PBEsol predicts that B1 tantalum carbide (pressurized to 7.5 GPa) has a stiffness matrix element C44 of 188.5 GPa, a Poisson's ratio (Voigt–Reuss–Hill average) of 0.235, a longitudinal wave velocity of the polycrystalline aggregate of 6.856 km s⁻¹, a transverse elastic wave velocity in the polycrystal of 4.037 km s⁻¹ and a θ_D^el of 604.3 K. Experiment gives TaC (B1, Fm-3m) at ambient pressure a C44 of 190 GPa (single crystal, neutron data). Experiment gives TaC (NaCl type, Fm-3m) at ambient pressure a Debye temperature of 572 K (from elastic constants). Experiment gives TaC (face centered cubic, Fm-3m) at ambient pressure a Poisson's ratio of 0.24.